First-principles data

Compound, Method, Remark, Upper-bound log₁₀[k∞(100 °C)/(cm³ molec⁻¹ s⁻¹)], Upper-bound log₁₀[k∞(200 °C)/(cm³ molec⁻¹ s⁻¹)], Upper-bound log₁₀[k∞(300 °C)/(cm³ molec⁻¹ s⁻¹)], Upper-bound log₁₀[k∞(400 °C)/(cm³ molec⁻¹ s⁻¹)]
exchange reaction AlF3(g) + Ga(CH3)3(g) → Al(CH3)F2(g) + Ga(CH3)2F(g), collision-limit rate theory on r²SCAN-D4//ωB97X-D3(BJ), "not checked against measurements; no saddle was found, and the real rate may be far lower; the pair may be trapped as a complex", -12.7, -11.7, -11.1, -10.7
homogeneous gas-phase protolytic reaction between Ga(OH)F2 and H2O producing Ga(OH)2F and HF, collision-limit rate theory on PW6B95-D3(BJ)//ωB97X-D3(BJ), "the same calculation in ωB97M-V missed its lab check on rates; no saddle was found, and the real rate may be far lower", -12.9, -12.2, -11.8, -11.4
SnCl2(g) + CH3CH(CH3)OH(g) → Sn(CH3CH(CH3)O)Cl(g) + HCl(g), collision-limit rate theory on PW6B95-D3(BJ)//ωB97X-D3(BJ), "the same calculation in ωB97M-V missed its lab check on rates; no saddle was found, and the real rate may be far lower", -18.0, -16.5, -15.5, -14.8
gas-phase abstraction ScCp2Cl + GeH3 → ScCp2 + GeH3Cl, collision-limit rate theory on r²SCAN-D4//ωB97X-D3(BJ), "not checked against measurements; no saddle was found, and the real rate may be far lower", -21.6, -19.0, -17.4, -16.2
homogeneous gas-phase protolytic reaction between Sn(NH2)Cl and NH3 producing Sn(NH2)2 and HCl, collision-limit rate theory on CCSD(T)//ωB97X-D3(BJ), "the same calculation in ωB97M-V missed its lab check on rates; no saddle was found, and the real rate may be far lower", -23.3, -20.4, -18.4, -17.0